Tb2Fe17N3 (R-3m) by r²SCAN → states at the Fermi level per eV per atom of its element (Tb 5d) 0.32, states at the Fermi level per eV per atom of its element (Fe 3d) 0.34, states at the Fermi level per eV per atom of its element (N 2p) 0.26